Simulation summary

crystal	functional	remark	ΔH‡(298 K) relative to separated reactants on the singlet surface [kJ mol⁻¹]
ligand redistribution Rh(CH₂CHCH₂)₃(g) + SiCl₄(g) → Rh(CH₂CHCH₂)₂Cl(g) + SiCl₃CH₂CHCH₂(g)	PBE0-D3(BJ)//ωB97X-D3(BJ)	not checked against measurements; part of the path wasn't followed, so the barrier may be higher	98.3